DFT results

Mo$_2$K$_3$O$_7$Cl (P6$_3$/mmc, no. 194) by PBEsol => frequency of the lowest Γ-point optical mode (negative values denote imaginary frequencies) 16.57 cm-1, mean high-frequency relative permittivity 2.973, static refractive index n(0) averaged over directions 1.724, linear birefringence (e-ray index minus o-ray index) 0.054